{"formula": "Mg3ZrO5", "sg": "Pc", "xc": "r2SCAN+rVV10", "net magnetization [μB per atom]": 0.00}